DFT results

MACE-MPA-0+D3(BJ) (machine-learned potential) predicts that Hf₂TiS₃Se₃ (P3m1) has a formation energy per atom of -1.44 eV per atom.